compound; space group; system; theory; remark; result; experiment
MgCO3; R-3c; temperature: 300; Boltzmann equation in PET-OMat, on a structure that the potential relaxed and DFT didn't; -; "mean lattice thermal conductivity at 300 K by the Boltzmann equation in a learned potential 14.79 W/(m K); lattice thermal conductivity in its best direction at 300 K by the Boltzmann equation in a learned potential 14.95 W/(m K); lattice thermal conductivity in its worst direction at 300 K by the Boltzmann equation in a learned potential 14.71 W/(m K); ratio of the best direction's lattice thermal conductivity to the worst's at 300 K by the Boltzmann equation in a learned potential 1.02; mean lattice thermal conductivity with one isotope of each element at 300 K by the Boltzmann equation in a learned potential 15.16 W/(m K); mean width of the phonons, as a share of their frequency, at 300 K by the Boltzmann equation in a learned potential 1.08 %"; thermal conductivity 5.83 W/(m K) (magnesite)
Cu3V2O8; P-1; temperature: 300; Boltzmann equation in PET-MAD, on a structure that the potential relaxed and DFT didn't; -; "mean lattice thermal conductivity at 300 K by the Boltzmann equation in a learned potential 1.77 W/(m K); lattice thermal conductivity in its best direction at 300 K by the Boltzmann equation in a learned potential 2.44 W/(m K); lattice thermal conductivity in its worst direction at 300 K by the Boltzmann equation in a learned potential 1.08 W/(m K); ratio of the best direction's lattice thermal conductivity to the worst's at 300 K by the Boltzmann equation in a learned potential 2.26; mean lattice thermal conductivity with one isotope of each element at 300 K by the Boltzmann equation in a learned potential 1.78 W/(m K); mean width of the phonons, as a share of their frequency, at 300 K by the Boltzmann equation in a learned potential 7.78 %"; -
B; R-3m; temperature: 300; Boltzmann equation in PET-MAD, on a structure that the potential relaxed and DFT didn't; -; "mean lattice thermal conductivity at 300 K by the Boltzmann equation in a learned potential 98.67 W/(m K); lattice thermal conductivity in its best direction at 300 K by the Boltzmann equation in a learned potential 112.58 W/(m K); lattice thermal conductivity in its worst direction at 300 K by the Boltzmann equation in a learned potential 91.71 W/(m K); ratio of the best direction's lattice thermal conductivity to the worst's at 300 K by the Boltzmann equation in a learned potential 1.23; mean lattice thermal conductivity with one isotope of each element at 300 K by the Boltzmann equation in a learned potential 111.95 W/(m K); mean width of the phonons, as a share of their frequency, at 300 K by the Boltzmann equation in a learned potential 0.25 %"; B (phase not stated): thermal conductivity 27.6 W/(m K) (300 K)
AgIn2AsS2; I-4m2; temperature: 300; Boltzmann equation in PET-MAD, on a structure that the potential relaxed and DFT didn't; -; "mean lattice thermal conductivity at 300 K by the Boltzmann equation in a learned potential 1.02 W/(m K); lattice thermal conductivity in its best direction at 300 K by the Boltzmann equation in a learned potential 1.29 W/(m K); lattice thermal conductivity in its worst direction at 300 K by the Boltzmann equation in a learned potential 0.49 W/(m K); ratio of the best direction's lattice thermal conductivity to the worst's at 300 K by the Boltzmann equation in a learned potential 2.63; mean lattice thermal conductivity with one isotope of each element at 300 K by the Boltzmann equation in a learned potential 1.02 W/(m K); mean width of the phonons, as a share of their frequency, at 300 K by the Boltzmann equation in a learned potential 4.67 %"; -
LiO2H3; C2/m; temperature: 300; Boltzmann equation in PET-MAD, on a structure that the potential relaxed and DFT didn't; -; "mean lattice thermal conductivity at 300 K by the Boltzmann equation in a learned potential 6.01 W/(m K); lattice thermal conductivity in its best direction at 300 K by the Boltzmann equation in a learned potential 7.53 W/(m K); mean lattice thermal conductivity with one isotope of each element at 300 K by the Boltzmann equation in a learned potential 6.02 W/(m K); mean width of the phonons, as a share of their frequency, at 300 K by the Boltzmann equation in a learned potential 6.80 %; share of the lattice thermal conductivity that is tunnelling between modes at 300 K by the Boltzmann equation in a learned potential 17.00 %; share of the heat-carrying phonons' scattering that is by four-phonon collisions at 300 K by the Boltzmann equation in a learned potential 20.0 %"; -
Ca2PF; Pnma; temperature: 300, grain: 20; Boltzmann equation in PET-MAD, on a structure that the potential relaxed and DFT didn't; -; "mean lattice thermal conductivity at 300 K by the Boltzmann equation in a learned potential 3.54 W/(m K); lattice thermal conductivity in its best direction at 300 K by the Boltzmann equation in a learned potential 4.26 W/(m K); lattice thermal conductivity in its worst direction at 300 K by the Boltzmann equation in a learned potential 2.82 W/(m K); ratio of the best direction's lattice thermal conductivity to the worst's at 300 K by the Boltzmann equation in a learned potential 1.51; mean lattice thermal conductivity with one isotope of each element at 300 K by the Boltzmann equation in a learned potential 3.57 W/(m K); mean width of the phonons, as a share of their frequency, at 300 K by the Boltzmann equation in a learned potential 2.04 %"; -
wurtsalt ZnZrN2; -; temperature: 300; Boltzmann equation in PET-MAD, on a structure that the potential relaxed and DFT didn't; -; "mean lattice thermal conductivity at 300 K by the Boltzmann equation in a learned potential 8.62 W/(m K); lattice thermal conductivity in its best direction at 300 K by the Boltzmann equation in a learned potential 8.99 W/(m K); lattice thermal conductivity in its worst direction at 300 K by the Boltzmann equation in a learned potential 7.89 W/(m K); ratio of the best direction's lattice thermal conductivity to the worst's at 300 K by the Boltzmann equation in a learned potential 1.14; mean lattice thermal conductivity with one isotope of each element at 300 K by the Boltzmann equation in a learned potential 8.85 W/(m K); mean width of the phonons, as a share of their frequency, at 300 K by the Boltzmann equation in a learned potential 2.92 %"; -
CuMgInTe3; C222_1; temperature: 300; Boltzmann equation in PET-MAD, on a structure that the potential relaxed and DFT didn't; -; "mean lattice thermal conductivity at 300 K by the Boltzmann equation in a learned potential 7.89 W/(m K); lattice thermal conductivity in its best direction at 300 K by the Boltzmann equation in a learned potential 8.78 W/(m K); lattice thermal conductivity in its worst direction at 300 K by the Boltzmann equation in a learned potential 6.29 W/(m K); ratio of the best direction's lattice thermal conductivity to the worst's at 300 K by the Boltzmann equation in a learned potential 1.40; mean lattice thermal conductivity with one isotope of each element at 300 K by the Boltzmann equation in a learned potential 8.06 W/(m K); mean width of the phonons, as a share of their frequency, at 300 K by the Boltzmann equation in a learned potential 1.34 %"; -
CuInSe2; I-42d; temperature: 300; Boltzmann equation in PET-MAD, on a structure that the potential relaxed and DFT didn't; -; "mean lattice thermal conductivity at 300 K by the Boltzmann equation in a learned potential 6.08 W/(m K); lattice thermal conductivity in its best direction at 300 K by the Boltzmann equation in a learned potential 6.10 W/(m K); lattice thermal conductivity in its worst direction at 300 K by the Boltzmann equation in a learned potential 6.05 W/(m K); ratio of the best direction's lattice thermal conductivity to the worst's at 300 K by the Boltzmann equation in a learned potential 1.01; mean lattice thermal conductivity with one isotope of each element at 300 K by the Boltzmann equation in a learned potential 6.11 W/(m K); mean width of the phonons, as a share of their frequency, at 300 K by the Boltzmann equation in a learned potential 4.54 %"; thermal conductivity 3.7 W/(m K) (298 K)
Mo2O3; R-3c; temperature: 300; Boltzmann equation in PET-MAD, on a structure that the potential relaxed and DFT didn't; without scattering by electrons; "mean lattice thermal conductivity at 300 K by the Boltzmann equation in a learned potential 24.70 W/(m K); lattice thermal conductivity in its best direction at 300 K by the Boltzmann equation in a learned potential 25.58 W/(m K); lattice thermal conductivity in its worst direction at 300 K by the Boltzmann equation in a learned potential 24.26 W/(m K); ratio of the best direction's lattice thermal conductivity to the worst's at 300 K by the Boltzmann equation in a learned potential 1.05; mean lattice thermal conductivity with one isotope of each element at 300 K by the Boltzmann equation in a learned potential 26.26 W/(m K); lattice thermal conductivity along a at 300 K by the Boltzmann equation in a learned potential 24.26 W/(m K)"; -
MgSiN2; Pna2_1; temperature: 300; Boltzmann equation in PET-MAD, on a structure that the potential relaxed and DFT didn't; -; "mean lattice thermal conductivity at 300 K by the Boltzmann equation in a learned potential 48.53 W/(m K); lattice thermal conductivity in its best direction at 300 K by the Boltzmann equation in a learned potential 49.84 W/(m K); lattice thermal conductivity in its worst direction at 300 K by the Boltzmann equation in a learned potential 46.24 W/(m K); ratio of the best direction's lattice thermal conductivity to the worst's at 300 K by the Boltzmann equation in a learned potential 1.08; mean lattice thermal conductivity with one isotope of each element at 300 K by the Boltzmann equation in a learned potential 50.58 W/(m K); mean width of the phonons, as a share of their frequency, at 300 K by the Boltzmann equation in a learned potential 0.47 %"; -
Ca4As2O9; P-3c1; temperature: 300; Boltzmann equation in PET-MAD, on a structure that the potential relaxed and DFT didn't; -; "mean lattice thermal conductivity at 300 K by the Boltzmann equation in a learned potential 1.94 W/(m K); lattice thermal conductivity in its best direction at 300 K by the Boltzmann equation in a learned potential 2.27 W/(m K); lattice thermal conductivity in its worst direction at 300 K by the Boltzmann equation in a learned potential 1.78 W/(m K); ratio of the best direction's lattice thermal conductivity to the worst's at 300 K by the Boltzmann equation in a learned potential 1.27; mean lattice thermal conductivity with one isotope of each element at 300 K by the Boltzmann equation in a learned potential 1.99 W/(m K); mean width of the phonons, as a share of their frequency, at 300 K by the Boltzmann equation in a learned potential 5.39 %"; -
ZnHfN2; P3m1; temperature: 300; Boltzmann equation in PET-MAD, on a structure that the potential relaxed and DFT didn't; -; "mean lattice thermal conductivity at 300 K by the Boltzmann equation in a learned potential 11.04 W/(m K); lattice thermal conductivity in its best direction at 300 K by the Boltzmann equation in a learned potential 11.95 W/(m K); lattice thermal conductivity in its worst direction at 300 K by the Boltzmann equation in a learned potential 9.23 W/(m K); ratio of the best direction's lattice thermal conductivity to the worst's at 300 K by the Boltzmann equation in a learned potential 1.29; mean lattice thermal conductivity with one isotope of each element at 300 K by the Boltzmann equation in a learned potential 11.20 W/(m K); mean width of the phonons, as a share of their frequency, at 300 K by the Boltzmann equation in a learned potential 2.87 %"; -
CaTe; Fm-3m; temperature: 300; Boltzmann equation in PET-MAD, on a structure that the potential relaxed and DFT didn't; -; "mean lattice thermal conductivity at 300 K by the Boltzmann equation in a learned potential 8.36 W/(m K); lattice thermal conductivity in its best direction at 300 K by the Boltzmann equation in a learned potential 8.36 W/(m K); lattice thermal conductivity in its worst direction at 300 K by the Boltzmann equation in a learned potential 8.36 W/(m K); ratio of the best direction's lattice thermal conductivity to the worst's at 300 K by the Boltzmann equation in a learned potential 1.00; mean lattice thermal conductivity with one isotope of each element at 300 K by the Boltzmann equation in a learned potential 8.65 W/(m K); mean width of the phonons, as a share of their frequency, at 300 K by the Boltzmann equation in a learned potential 1.69 %"; -
AlP; F-43m; temperature: 300; Boltzmann equation in PET-MAD, on a structure that the potential relaxed and DFT didn't; -; "mean lattice thermal conductivity at 300 K by the Boltzmann equation in a learned potential 111.84 W/(m K); lattice thermal conductivity in its best direction at 300 K by the Boltzmann equation in a learned potential 111.84 W/(m K); lattice thermal conductivity in its worst direction at 300 K by the Boltzmann equation in a learned potential 111.84 W/(m K); ratio of the best direction's lattice thermal conductivity to the worst's at 300 K by the Boltzmann equation in a learned potential 1.00; mean lattice thermal conductivity with one isotope of each element at 300 K by the Boltzmann equation in a learned potential 111.84 W/(m K); mean width of the phonons, as a share of their frequency, at 300 K by the Boltzmann equation in a learned potential 0.29 %"; thermal conductivity 0.9 W/(cm K), or 90 W/(m K) (300 K)
EuY2O4; Pnma; temperature: 300, grain: 20; Boltzmann equation in PET-OMat, on a structure that the potential relaxed and DFT didn't; -; "mean lattice thermal conductivity at 300 K by the Boltzmann equation in a learned potential 2.93 W/(m K); lattice thermal conductivity in its best direction at 300 K by the Boltzmann equation in a learned potential 5.06 W/(m K); lattice thermal conductivity in its worst direction at 300 K by the Boltzmann equation in a learned potential 1.79 W/(m K); ratio of the best direction's lattice thermal conductivity to the worst's at 300 K by the Boltzmann equation in a learned potential 2.83; mean lattice thermal conductivity with one isotope of each element at 300 K by the Boltzmann equation in a learned potential 2.93 W/(m K); mean width of the phonons, as a share of their frequency, at 300 K by the Boltzmann equation in a learned potential 2.99 %"; -